Computed values

r²SCAN run on Li3Pd4Pb (Cmmm) finished: magnetic moment per atom = 0.00 Bohr magnetons per atom
GGA-PBEsol run on ScCuSiH (P-6m2) finished: magnetic moment per atom = 0.00 Bohr magnetons per atom
r²SCAN run on KTi3Bi5 (P6/mmm) finished: magnetic moment per atom = 0.00 Bohr magnetons per atom
r2SCAN+rVV10 run on AgCdVO4 (Cmcm) finished: magnetic moment per atom = 0.00 Bohr magnetons per atom
r²SCAN run on Bi2InO4Br (P4/mmm) finished: magnetic moment per atom = 0.00 Bohr magnetons per atom
r2SCAN+rVV10 run on aluminum vanadate (AlVO4) (Pc) finished: magnetic moment per atom = 0.00 Bohr magnetons per atom
r2SCAN+rVV10 run on CsPb3LaTe5 (R3m) finished: magnetic moment per atom = 0.00 Bohr magnetons per atom
r²SCAN run on CsCuIn2S4 (I-4m2) finished: magnetic moment per atom = 0.00 Bohr magnetons per atom
r²SCAN run on Pb2B2O5 (P-1) finished: magnetic moment per atom = 0.00 Bohr magnetons per atom
HSE run on Al2TeO6 (P-31m) finished: magnetic moment per atom = 0.00 Bohr magnetons per atom
r²SCAN run on SrCuAs (P63/mmc) finished: magnetic moment per atom = 0.00 Bohr magnetons per atom
r²SCAN run on Sc2FeH2 (I4/mmm) finished: magnetic moment per atom = 0.00 Bohr magnetons per atom